m-HfO$_2$($\bar{1}$11) (bare, then O exchanged for 2 Cl, 1.5/nm²), recoil ejection of HfCl from the surface, collective outward-normal kick to HfCl including bridging ligands, 6 Hf-O, 1 Hf-Cl and 1 Cl-Hf surface bonds, Hf 2.49 Å below the highest atom, 1.31 nm² cell, 0 K by r2SCAN molecular dynamics (remark: not checked against measurements) → est. post-escape outward K.E. of HfCl$_2$O$_2$ (recoil energy 24.13 eV) 0.60 eV, est. post-escape outward K.E. of HfCl$_2$O$_2$ (recoil energy 25.92 eV) 2.84 eV, est. post-escape outward K.E. of HfCl$_2$O$_2$ (recoil energy 30.54 eV) 6.34 eV